r²SCAN+rVV10 run on free-standing HfO2 slab (parent phase: monoclinic P21/c, orientation: (-111), cation layers: 6), bare, doped with 1 Ti for Hf per 44 Å² cell, dopants in the middle layers (remark: not checked against measurements) finished: mean effective coordination number of Ti = 5.5, mean bond length of Ti = 2.001 Å, mean Bader charge of Ti = 2.33 e, mean change in the bond vectors far from the dopants = 0.02 Å